First-principles data

crystal & space group & measured & theory & formation energy [eV/atom] \\
\hline
KSc$_5$As$_4$Te$_2$ & P$\bar{3}$m1, #164 & - & r2SCAN & -1.52 \\
RbNaLiTlF$_6$ & P2$_1$, #4 & - & r2SCAN & -2.63 \\
Mg$_{14}$Cd$_7$Zn$_{14}$GeSe$_{34}$ & Cm, #8 & - & HSEsol & -0.99 \\
Hf$_3$Hg$_2$B$_4$ & P$\bar{3}$m1, #164 & - & r2SCAN & -0.73 \\
Cu$_{15}$Sb$_4$BS$_{20}$ & I$\bar{4}$, #82 & - & r2SCAN & -0.33 \\
PbO & P2$_1$3, #198 & PbO (phase not stated): formation enthalpy = -219.2 kJ/mol (298 K) & r2SCAN & -1.19 \\
Na3TeF & Pm-3m & - & r2SCAN & -1.86 \\
MgSnGeO4 & Pnma & - & PBEsol & -1.89 \\
BaRu$_2$Zn$_9$ & I4$_1$/amd, #141 & - & r2SCANh & -0.16 \\
NbSe2Br2 & C2/m & - & r2SCAN+D4 & -0.91 \\
cubic SrMoO$_3$ & - & formation enthalpy = -1280 kJ/mol & r2SCAN & -2.64 \\
Ir$_7$Cu & Fm$\bar{3}$m, #225 & - & r2SCAN & 0.08 \\
AgCdGaTe$_3$ & Cm, #8 & - & HSE06+D3 & -0.34 \\
Nb$_4$MoO$_{13}$ & P1, #1 & - & r2SCAN & -2.68 \\
Zr$_8$Si$_2$C$_7$ & R$\bar{3}$m, #166 & - & r2SCAN & -0.83 \\
Li$_5$Ti$_{10}$B$_{24}$ & P6/mmm, #191 & - & r2SCAN & -0.90 \\